{"formula": "orthorhombic BaMoO₃", "sg": "C222₁", "xc": "r2SCAN+U", "electron effective mass [m_e]": 14.00}
{"formula": "monoclinic CsRbGeSe₂S", "sg": "C2/m", "xc": "r2SCAN+rVV10", "electron effective mass [m_e]": 1.40}
{"formula": "orthorhombic KSc(SeO₃)₂", "sg": "Pnma", "xc": "r²SCAN", "electron effective mass [m_e]": 4.00}
{"formula": "triclinic CoMn(PO₄)₂", "sg": "P1", "xc": "r2SCAN+U", "electron effective mass [m_e]": 5.60}
{"formula": "monoclinic RbAlTi₂O₆", "sg": "C2/c", "xc": "r²SCAN", "electron effective mass [m_e]": 5.10}
{"formula": "C14H18ClN3O4", "sg": "P-1", "xc": "r2SCAN+rVV10", "electron effective mass [m_e]": 28.00}
{"formula": "monoclinic KAsSe₂", "sg": "Cc", "xc": "r2SCAN+rVV10", "electron effective mass [m_e]": 0.91}
{"formula": "trigonal Tl₃IBr₂", "sg": "P3̄m1", "xc": "r2SCAN+rVV10", "electron effective mass [m_e]": 0.32}
{"formula": "triclinic S₂BrCl", "sg": "P1", "xc": "r2SCAN+rVV10", "electron effective mass [m_e]": 2.00}
{"formula": "monoclinic Sr₂MnTaO₆", "sg": "C2/m", "xc": "r2SCAN+U", "electron effective mass [m_e]": 1.00}
{"formula": "CaZn7O8", "sg": "P3m1", "xc": "r²SCAN", "electron effective mass [m_e]": 0.24}
{"formula": "triclinic GdMgFe₂O₆", "sg": "P1", "xc": "r2SCAN+U", "electron effective mass [m_e]": 1.20}
{"formula": "hexagonal TlAs₄O₆Br", "sg": "P6/mmm", "xc": "r2SCAN+rVV10", "electron effective mass [m_e]": 0.96}
{"formula": "C12H8Cu3N14O6", "sg": "P-1", "xc": "r2SCAN+rVV10", "electron effective mass [m_e]": 21.00}
{"formula": "cubic GaAl₃P₄", "sg": "P4̄3m", "xc": "r²SCAN", "electron effective mass [m_e]": 0.59}
{"formula": "rhombohedral Ba₂BiI", "sg": "R3̄m", "xc": "r2SCAN+rVV10", "electron effective mass [m_e]": 0.39}
{"formula": "triclinic K₂Mg[B₆O₇(OH)₆]₂·4H₂O", "sg": "P1̄", "xc": "r²SCAN", "electron effective mass [m_e]": 0.60}
{"formula": "monoclinic Ga₂(SO₄)(TeO₃)(OH)₂", "sg": "P2₁/m", "xc": "r2SCAN+rVV10", "electron effective mass [m_e]": 3.30}
{"formula": "orthorhombic Rb₄LiPu₃O₁₂", "sg": "Fmm2", "xc": "r²SCAN", "electron effective mass [m_e]": 4.50}
{"formula": "rhombohedral CaPb₂I₆", "sg": "R3̄m", "xc": "r2SCAN+rVV10", "electron effective mass [m_e]": 0.42}
{"formula": "monoclinic Rb₂RhCl₄F₂", "sg": "C2/m", "xc": "r2SCAN+rVV10", "electron effective mass [m_e]": 7.30}
{"formula": "monoclinic C₁₁H₁₃NO", "sg": "P2₁", "xc": "r2SCAN+rVV10", "electron effective mass [m_e]": 8.40}
{"formula": "BaScIrO6", "sg": "P312", "xc": "r²SCAN", "electron effective mass [m_e]": 16.00}
{"formula": "stannite Ag₂ZnSnS₄", "xc": "r²SCAN", "electron effective mass [m_e]": 0.16}
{"formula": "Mg3BiN", "sg": "Pm-3m", "xc": "r²SCAN", "electron effective mass [m_e]": 0.23}
{"formula": "rhombohedral Rb₃Ho₃ThTe₈", "sg": "R3̄m", "xc": "r2SCAN+rVV10", "electron effective mass [m_e]": 0.70}
{"formula": "monoclinic K₃Ag(SCN)₄", "sg": "P2₁/c", "xc": "r²SCAN", "electron effective mass [m_e]": 1.30}
{"formula": "triclinic C₂H₁₄F₄O₅SZr", "sg": "P1̄", "xc": "r2SCAN+rVV10", "electron effective mass [m_e]": 26.00}
{"formula": "monoclinic C₁₂H₁₆N₂O₄S", "sg": "C2", "xc": "r2SCAN+rVV10", "electron effective mass [m_e]": 2.30}
{"formula": "tetragonal K₂SiH₅F", "sg": "I4mm", "xc": "r²SCAN", "electron effective mass [m_e]": 0.59}
{"formula": "tetragonal Cs₂KHTe", "sg": "P4/mmm", "xc": "r2SCAN+rVV10", "electron effective mass [m_e]": 0.46}
{"formula": "tetragonal Na₂NpF₈", "sg": "I4/mmm", "xc": "r²SCAN", "electron effective mass [m_e]": 35.00}